{"compound": "diffusion of the pair of substitutional Sn and a vacancy on Al sites along the (211) twin boundary in θ-CuAl2", "method": "r2SCAN", "remark": "not checked against measurements", "defect segregation energy with respect to bulk CuAl₂ (negative = bound) [eV]": -0.77}
{"compound": "diffusion of the interstitial C along the coincidence interface of Al-terminated θ-CuAl2(001) with two sheets of graphene", "system": "matched at 3:20 surface cells, rotated by 15°, graphene strained by 3.5% and -0.4%", "method": "r2SCAN+rVV10", "remark": "the same calculation in r2SCAN missed its lab check; an idealized interface", "defect segregation energy with respect to bulk CuAl₂ (negative = bound) [eV]": 0.07}